With HSE06, we obtain for a Si atom (bonded to 3 Si at 2.34 to 2.38 Å and 1 Sb at 2.62 Å; bonded to the added Sb; 1.0 Å into the Si from the interface) at a Si dangling bond (backed by two O and one Si) with Sb in place of the Si (charge 0; 1.7 Å into the amorphous SiO2 from the interface) in a stack of SiO2 on Si(110) (remark: one small model of the interface) a q_IAO(Si) in the ground state of -0.22 e.